We ran transition-state theory on optB88-vdW//r2SCAN+rVV10 (no better than guessing on published processes) on the initial uptake of MoCl5 with no inhibitor on bare Mo(110) relative to amorphous HfO2 carrying F at 6.7 nm⁻² (precursor pressure of 10 Pa) (remark: r2SCAN+rVV10 missed its lab check on sticking probabilities; first steps on ideal surfaces, not a film's selectivity; one patch of a glass that a learned potential made; the limits are for a further step that takes 1 s or no time; the slab has a lower form; this approach missed its lab check on selectivity; uptake on Mo(110) may be too high; uptake on fluorinated HfO2 may be too low) and found that its lower limit of log10 of the uptake rate on Mo(110) over that on fluorinated HfO2 (400 °C) is 0.0, its lower limit of log10 of the uptake rate on Mo(110) over that on fluorinated HfO2 (550 °C) is 0.0, its upper limit of log10 of the uptake rate on Mo(110) over that on fluorinated HfO2 (400 °C) is 3.3 and its upper limit of log10 of the uptake rate on Mo(110) over that on fluorinated HfO2 (550 °C) is 5.8.